Simulation summary

compound, symmetry, case, method, result
MoGeSi, "I4mm, #107", +2.4% biaxial strain in the (001) plane, PBEsol, strain energy E_s 21.18 meV atom⁻¹; average in-plane stress (σ_xx + σ_yy)/2 (tensile > 0) 9.784 GPa
Cu2TlSe2, I4/mmm, "+3% uniaxial strain along [100], other dimensions held", PET-OMat-S (machine-learned potential), strain energy E_s 3.863 meV atom⁻¹; uniaxial stress (tension positive) 1.871 GPa